Simulation summary

Q: What does PET-OMat-S (machine-learned potential) give for CoMn (space group P-3m1)?
A: The formation energy per atom is 0.0 eV per atom.

Task: estimate the r²SCAN result for USn (space group I4<sub>1</sub>/amd) (remark: doubtful: the cell isn't fully relaxed).
Answer: formation energy per atom -0.2 eV per atom